Calculated properties

Task: estimate the r2SCAN+rVV10 result for AuK3O2 in Ibam, No. 72.
Answer: calculated density 4.82 g/cm3 and E_coh 3.19 eV/atom

Task: estimate the r2SCANh result for LuLiS2 in I41/amd, No. 141.
Answer: calculated lowest direct bandgap 2.98 eV, calculated density 5.26 g/cm3 and E_hull (compound itself excluded from the hull) 11 meV atom⁻¹

Task: estimate the r2SCAN+D4 result for NbSiSe2Br6 in P1, No. 1.
Answer: magnetic moment 0.00 μB per atom

Q: What does DFT (r2SCAN) give for KMnBi in P4/nmm?
A: The magnetic moment is 0.00 μB per atom.

Q: What does DFT (r2SCAN) give for Li3Fe13Co4 in I4/mcm?
A: The atomic volume is 12.9 Å³ per atom.

Q: What does DFT-PBE give for Nb4TcRu3 in Im-3m?
A: The modulus of rigidity is 39 GPa and the modulus of elasticity is 111 GPa.

Task: estimate the DFT (r2SCAN) result for Mn2VSb3 in P63/mcm, No. 193.
Answer: largest atomic magnetic moment 3.95 μB, μ_0M_s 0.88 T, magnitude of the spin polarization at the Fermi level 45 % and energy gain of the FM state over the most stable alternative spin configuration 42.5 meV per magnetic atom

Task: estimate the DFT-PBE result for CaSiH6 in C2/c, No. 15.
Answer: calculated Eg 2.42 eV